Computed values

Within optPBE-vdW, a sheet of Be2H3BO5 (P1) (3 layers) (remark: doubtful) is found to have a vacuum work function of 2.81 eV.

The (001) surface of Ti6C2O (P42/mnm) (13.7 Å film) was studied in hybrid DFT (HSE06), where its vacuum work function equals 3.19 eV.

Mg5Sb(100) surface (Cmmm) (8.9-Å-thick slab) was studied in PBEsol+D3(BJ), where its vacuum work function equals 3.84 eV.

In2BSb3(100) surface (I-4m2) (8.5-Å-thick slab) was studied in GAM, where its vacuum work function equals 4.10 eV.

V8Au(101) surface (I4/mmm) (5.8-Å-thick slab) was studied in hybrid DFT (HSE06), where its vacuum work function equals 3.79 eV.

Within hybrid DFT (HSE06), the (10-10) surface of Y6MnSn2 (P-62m) (20.9 Å film) is found to have a vacuum work function of 3.08 eV.

Within DFT (r2SCAN), Sc2AsS(11-20) surface (R-3m) (5.6-Å-thick slab) is found to have a vacuum work function of 3.60 eV.

Mg5Zr4(101) surface (I4/mmm) (7.6-Å-thick slab) was studied in WC, where its vacuum work function equals 3.01 eV.

Ni2Cu(110) surface (C2/c) (10.7-Å-thick slab) was studied in DFT (PBEsol), where its vacuum work function equals 4.65 eV.

Ti2Ag(100) surface (I4/mmm) (4.4-Å-thick slab) was studied in HSEsol, where its vacuum work function equals 3.74 eV.

TiNbMo5(100) surface (Fmm2) (7.9-Å-thick slab) was studied in r2SCAN+SOC, where its vacuum work function equals 3.80 eV.

Y6SbTe3S2(010) surface (C2/m) (18.5-Å-thick slab) was studied in hybrid DFT (HSE06), where its vacuum work function equals 2.80 eV.